Computed values

Compound; Case; Functional; Remark; Result
amorphous HfO2 between TiN(001) electrodes; "N atom (bonded to 6 Ti at 2.09 to 2.15 Å; 3.0 Å from the defect's centre; 2.1 Å into the electrode from the electrode's outer plane) at an N vacancy (4.2 Å into the electrode from the electrode's outer plane) in a stack"; r2SCAN meta-GGA; "one small model of the interface; the stack has a lower, rebuilt form"; topological (Bader) charge of N in the ground state -1.86 e
ZrO2 (Pca2₁) doped with Ge at 6.25% of the cation sublattice; (001) film, +1% biaxial strain, Zr30Ge2O64 SQS cell, single domain, axis 1 = long axis, axis 3 ∥ P (fluorite reference); r²SCAN+rVV10; not checked against measurements; effective thin-film piezoelectric coefficient d33,f (substrate-clamped, along the surface normal) -5.75 pm/V